First-principles data

When Ti$_{2}$Nb$_{3}$Ru (P6$_{3}$/mmc, no. 194) is calculated with r2SCAN meta-GGA, the Ti 3d PDOS per atom integrated over occupied states is 2.7, the mean energy of the filled titanium 3d states measured from the Fermi level is -1.08 eV, the Nb 4d PDOS per atom integrated over occupied states is 4.3, the mean energy of the filled niobium 4d states measured from the Fermi level is -2.00 eV, the Ru 4d PDOS per atom integrated over occupied states is 7.3 and the mean energy of the filled ruthenium 4d states measured from the Fermi level is -2.95 eV.